[r2SCAN + SOC + Boltzmann transport with a constant mean free path] L12 LuGa3, r²SCAN geometry (remark: the same calculation in r2SCAN missed its lab check): ordinary R_H at 295 K (low-field limit, negative if electron-like) = -0.282 ×10⁻¹⁰ m³/C
[PBEsol + Boltzmann transport with a constant mean free path] Ti6Ge5 (space group Ibam), r2SCAN structure, axes c < a < b (remark: the same calculation in r2SCAN missed its lab check; the mean Hall coefficient's sign depends on the scattering that is assumed; so anisotropic that a polycrystal's value can lie far from the mean): ordinary R_H (B ∥ a, B → 0, 295 K) = 2.79 ×10⁻¹⁰ m³/C, ordinary R_H (B ∥ b, B → 0, 295 K) = -1.32 ×10⁻¹⁰ m³/C, low-field ordinary Hall coeff. (295 K, B ∥ c, n-type negative) = -3.99 ×10⁻¹⁰ m³/C, orientation-averaged normal Hall coefficient at 295 K (low field, negative for n-type conduction) = -0.841 ×10⁻¹⁰ m³/C
[r2SCAN + SOC + Boltzmann transport with a constant mean free path] Hf2Ni2Sn intermetallic (space group P42/mnm), r²SCAN geometry (remark: the same calculation in r2SCAN missed its lab check; the mean Hall coefficient's sign depends on the scattering that is assumed): ordinary R_H (B ∥ a, B → 0, 295 K) = -5.58 ×10⁻¹⁰ m³/C, low-field ordinary Hall coeff. (295 K, B ∥ c, n-type negative) = 11.5 ×10⁻¹⁰ m³/C, orientation-averaged normal Hall coefficient at 295 K (low field, negative for n-type conduction) = 0.113 ×10⁻¹⁰ m³/C
[RPBE + Boltzmann transport with electron-phonon scattering] rock-salt ScBi (space group Fm-3m) (remark: the same calculation in r2SCAN missed its lab check on Hall coefficients for a constant mean free path; without dispersion, so weakly bound layers or chains may lie too far apart): ordinary R_H at 295 K (low-field limit, negative if electron-like) = 9.90 ×10⁻¹⁰ m³/C, lattice-scattering-limited Hall mobility at 295 K = 45 cm²/Vs
[HSE06 + Boltzmann transport with a constant mean free path] TaPt2 (space group Cmcm), r2SCAN structure, axes c < b < a (remark: the same calculation in r2SCAN missed its lab check): ordinary R_H (B ∥ a, B → 0, 295 K) = 2.46 ×10⁻¹⁰ m³/C, ordinary R_H (B ∥ b, B → 0, 295 K) = 0.253 ×10⁻¹⁰ m³/C, low-field ordinary Hall coeff. (295 K, B ∥ c, n-type negative) = 1.56 ×10⁻¹⁰ m³/C, orientation-averaged normal Hall coefficient at 295 K (low field, negative for n-type conduction) = 1.42 ×10⁻¹⁰ m³/C
[PBEsol + Boltzmann transport with a constant mean free path] IrIn3 intermetallic (space group P42/mnm), r²SCAN geometry (remark: the same calculation in r2SCAN missed its lab check; the mean Hall coefficient's sign depends on the scattering that is assumed): ordinary R_H (B ∥ a, B → 0, 295 K) = 13.4 ×10⁻¹⁰ m³/C, low-field ordinary Hall coeff. (295 K, B ∥ c, n-type negative) = -20.1 ×10⁻¹⁰ m³/C, orientation-averaged normal Hall coefficient at 295 K (low field, negative for n-type conduction) = 2.21 ×10⁻¹⁰ m³/C
[r2SCAN + SOC + Boltzmann transport with a constant relaxation time] LiLaGe2 (space group Pnma), r2SCAN structure, axes b < a < c (remark: the same calculation in r2SCAN missed its lab check on Hall coefficients for a constant mean free path; so anisotropic that a polycrystal's value can lie far from the mean): ordinary R_H (B ∥ a, B → 0, 295 K) = -13.0 ×10⁻¹⁰ m³/C, ordinary R_H (B ∥ b, B → 0, 295 K) = -8.03 ×10⁻¹⁰ m³/C, low-field ordinary Hall coeff. (295 K, B ∥ c, n-type negative) = 0.022 ×10⁻¹⁰ m³/C, orientation-averaged normal Hall coefficient at 295 K (low field, negative for n-type conduction) = -7.02 ×10⁻¹⁰ m³/C
[r2SCAN + Boltzmann transport with a constant relaxation time] hafnium cobalt phosphide Hf2CoP (space group P21/m), crystal structure from r2SCAN, cell edges b, a, c in order of increasing length (remark: this method missed its lab check on Hall coefficients for a constant mean free path): orientation-averaged normal Hall coefficient at 295 K (low field, negative for n-type conduction) = 0.070 ×10⁻¹⁰ m³/C